{"formula": "added Mo atom in a-AlN", "case": "net charge 0, mean of per-cell minimum-energy sites", "xc": "r2SCAN meta-GGA", "remark": "this method missed its lab check; a learned potential made the glass", "first-neighbour distance of the Mo atom [angstrom]": 2.08}